DFT results

cubic Pd (111)/rhombohedral AgInO₂ (011̄2) stack by r2SCAN+rVV10 → shortest interatomic distance across the interface 2.08 Å, interface dipole Δ 0.444 eV
cubic Au (110)/cubic AlAs (110) stack by r2SCAN+rVV10 → shortest interatomic distance across the interface 2.48 Å, interface dipole Δ 0.248 eV
P63/mmc Zr(10-11) on Fd-3m MgAl2O4(110), fit 2 by r2SCAN+rVV10 → shortest interatomic distance across the interface 2.16 Å, interface dipole Δ 0.681 eV
P21/c LaTaO4(001) on P3221 SiO2(10-10) by r2SCAN+rVV10 → shortest interatomic distance across the interface 1.60 Å